monoclinic GaCuMg₄ in #15, (0 0 1) facet, 9.5 Å film by GGA-PBEsol -> E_vac − EF 3.67 eV
tetragonal Al₂CuAsSe₂ in #119 by r²SCAN -> atomic volume 22.0 A^3/atom
Y3RuGa3Ge2 in P-62m by MS-PBEl -> N(E) within ~0.2 eV of EF 0.343 states/eV per atom
tetragonal CuZr₄Se₄S₄ in #119 by GFN1-xTB (tight binding) -> N(E) within ~0.4 eV of EF 1.643 states/eV per atom
triclinic Ga₂CaSr₂P₄ in #1 by HSE -> mean nearest-neighbour (NN) distance of calcium for a coordination number of 6 3.051 Å
hexagonal Sn₃La₅Br in #193, V(La)[0] defect (7-fold site), 36-atom cell, from the pure elements by r²SCAN -> formation enthalpy 2.21 eV
monoclinic Sn₂CaK₂S₄ in #12, (0 1 0) facet, 4.0 Å film by HSE -> calculated Eg 2.19 eV
trigonal WTaN in #157, (101̄0) facet, 13.5 Å film by r2SCAN+D3(BJ)-ATM -> E_vac − EF 4.26 eV
monoclinic CoCu₄Si₂S₇ in #5 by PET-OMat-S+D3(BJ) (machine-learned potential) (remark: not the ground state) -> bulk modulus 87 GPa
MgHgS2 in Pmc21, neutral S vacancy (site 2 of 2), 32-atom cell, from the pure elements by PBEsol+D3(BJ) (remark: doubtful: it includes the strain energy of another functional's geometry) -> formation enthalpy 3.43 eV
hexagonal InZr₄N₃ in #194, C(N) defect (site 2 of 2), 1 in 18 by GGA-PBEsol -> N(E) within ~0.4 eV of EF 0.273 states/eV per atom
tetragonal Co₂CsSe₂ in #139, Zn(Co) defect, 25% Zn by PBEsol+SOC (remark: doubtful: the result may owe much to the strain of another method's geometry) -> net spin magnetic moment per cell 6.951 μ_B, largest local magnetic moment (spin contribution) 1.979 μ_B, magnitude of the largest atomic orbital magnetic moment 0.189 μ_B
trigonal V₂UO₆ in #162, (112̄0) facet, 9.9 Å film by PET-OMat-S (machine-learned potential) -> surface formation energy 1.06 J m⁻²
hexagonal ZnKSb in #187, (112̄0) facet, 11.2 Å film by r2SCAN+SOC -> valence band maximum below the vacuum level 3.78 eV
MgCdHg3Te5 in Imm2, (010) surface, 6.9 Å film by GGA-PBEsol -> calculated minimum direct band gap 0.899 eV
triclinic Re₂SSeTe₂ in #2, isolated sheet, 2 layers by rVV10 -> me* 1.54 m_e
monoclinic B₂NAs in #5, isolated sheet, 1 layer by LDA -> calculated minimum direct band gap 1.137 eV
rhombohedral Sc₂Te₃ in #167, (0001) facet, 9.9 Å film by GGA-PBEsol -> conduction band minimum below the vacuum level 4.77 eV
trigonal Cd₃Mg₃STe₅ in #156, V(S)[0] defect, 48-atom cell, from the pure elements by r²SCAN -> formation enthalpy 2.88 eV
tetragonal BiSn₄La₃ in #140, Ge(Bi) defect, 1 in 4 by r²SCAN -> a 8.761 Å, c-axis length 12.54 Å, ⟨dNN⟩ (dopant site, 6-fold coordination) 3.098 Å, change in cell volume per atom -1.382 %
tetragonal Ga₂Co₃Fe in #123, (1 1 0) facet, 6.0 Å film by PBEsol+DMFT -> largest screened d-shell local moment in the paramagnetic phase 2.595 μ_B, largest instantaneous d-shell magnetic moment 2.800 μ_B
Cu₂LaMg, (101̄0)-cut slab, about 8 Å thick, with Co for the outermost Cu by r²SCAN (remark: doubtful) -> E_vac − EF 3.01 eV
hexagonal BiInNi₃ in #187, (112̄0) facet, 4.3 Å film by r²SCAN -> N(E) within ~0.2 eV of EF 0.835 states/eV per atom
tetragonal SnYMg₂N in #123, Mg(Y)[0] defect, 30-atom cell, from the pure elements by PET-OMat-S (machine-learned potential) -> formation enthalpy 1.80 eV